Simulation summary

rhombohedral sodium azide
functional: GW (G0W0@PBE)
calculated energy band gap: 7.45 eV